NdRh2BeB (space group F222)
functional: r2SCAN
volumetric mass density: 7.88 g/cm^3
electronic density of states at the Fermi level N(E<sub>F</sub>): 0.278 per eV per atom